Simulation summary

crystal, space group, functional, electronic DOS in a window of about ±0.4 eV centered on the Fermi energy [states/eV per atom]
Sc3HfTa2P6, No. 12, N12, 0.359
TiTa3V2N6, No. 155, HSE03, 0.273